Mg4SSeTe2 in I4/mmm, tetragonal
functional: DFT (LDA)
remark: doubtful: it includes the strain energy of another functional's geometry
energy relative to the P4/mmm order: -36.50 meV/atom

Sn$_{3}$PbSeS$_{3}$ in Imma
functional: r²SCAN+rVV10+SOC
remark: doubtful: it includes the strain energy of another functional's geometry
energy relative to the P4/mmm order: -5.067 meV/atom

Zr$_{3}$TiN$_{4}$ in I4/mmm
functional: LAK
remark: doubtful: it includes the strain energy of another functional's geometry
energy relative to the P4/mmm order: 3.411 meV/atom

TeSe in Imma
functional: DFT-PBEsol
remark: doubtful
energy relative to the P4/mmm order: 11.91 meV/atom

ScAlN2 in Fd-3m
functional: DFT-PBE
remark: doubtful: it includes the strain energy of another functional's geometry
energy relative to the P4/mmm order: -101.9 meV/atom

SnPbS2 in Fd-3m
functional: MACE-MPA-0 (machine-learned potential)
energy relative to the P4/mmm order: -0.559 meV/atom

Pb2SSe in R-3m
functional: PET-OMAD-S (machine-learned potential)
energy relative to the P4/mmm order: -8.161 meV/atom

CsSnI$_{2}$Br in Imma, ordered C2/m structure
functional: SevenNet-0+D3(BJ) (machine-learned potential)
energy relative to the P4/mmm order: 0.862 meV/atom

Sc$_{2}$GaAlN$_{4}$ in I4/mmm
functional: DFT-r2SCAN
remark: doubtful: it includes the strain energy of another functional's geometry
energy relative to the P4/mmm order: -43.56 meV/atom

CoNi$_{3}$Si$_{8}$ in Imma
functional: GFN1-xTB (tight binding)
energy relative to the P4/mmm order: -9.546 meV/atom

AlIn in Imma
functional: DFT-PBE
remark: doubtful
energy relative to the P4/mmm order: 7.189 meV/atom

Re2MoO9 in I4/mmm, I4/mmm order with 67% unlike pairs
functional: revPBE+U
remark: doubtful: it includes the strain energy of another functional's geometry
energy relative to the P4/mmm order: -3.191 meV/atom

CsPbBr$_{2}$I in Imma, ordered Imma structure
functional: PET-OMat-S (machine-learned potential)
energy relative to the P4/mmm order: 0.474 meV/atom

ZrNbN2 in Imma
functional: optB86b-vdW
remark: doubtful: it includes the strain energy of another functional's geometry
energy relative to the P4/mmm order: -11.71 meV/atom

Hf2RuNi in I4/mmm
functional: PET-OMat-S (machine-learned potential)
energy relative to the P4/mmm order: 22.22 meV/atom

GaSc$_{3}$N$_{4}$ in I4/mmm
functional: DFT-PBEsol
remark: doubtful: it includes the strain energy of another functional's geometry
energy relative to the P4/mmm order: 16.07 meV/atom